OH-terminated amorphous SiO2 (4.1 OH nm⁻²), reaction O-H* + MoOCl4 → O-MoCl4(OH)*, 1.45 nm² supercell, gas pressure 10 Pa | transition-state theory on r²SCAN+rVV10 (remark: this method missed its lab check on sticking probabilities; one patch of a glass that a learned potential made; the product can fall back, so it assumes a further step that takes 1 s; the product is barely a minimum; the slab has a lower form; with estimated vibrations) | log10 of the net rate per site in s⁻¹ at 150 °C, ignoring competing reactions: -11.7 | log10 of the net rate per site in s⁻¹ at 250 °C, ignoring competing reactions: -12.2 | log10 of the net rate per site in s⁻¹ at 350 °C, ignoring competing reactions: -12.5 | log10 of the net rate per site in s⁻¹ at 450 °C, ignoring competing reactions: -12.8